Calculations on Ti8MoAl2 (C2/m) with r2SCAN meta-GGA yield a maximum ρλ over the transport axes of 42.0 ×10⁻¹⁶ Ω m².
Calculations on Ce1 Cr4 Mn3 O12 (Im-3) with r²SCAN+U yield an electric field gradient Vzz at Ce of 0.00 ×10²¹ V/m², an electric field gradient Vzz at Mn of 9.67 ×10²¹ V/m², an EFG asymmetry (Mn) of 0.30, an absolute value of eQV_zz/h at the manganese nucleus of 77.1 MHz, a Mn NQR frequency ν_NQR (highest line) of 22.8 MHz and an electric field gradient Vzz at Cr of -0.76 ×10²¹ V/m².
With r2SCAN meta-GGA, we obtain for LaPt3Ge (Cmcm) an E_f of -1.02 eV per atom.
With r2SCAN meta-GGA, we obtain for Bi14 O24 Se1 (P1) an O 2p orbital occupancy per atom of 5.0 and an occupied O 2p band center relative to the valence band maximum of -2.37 eV.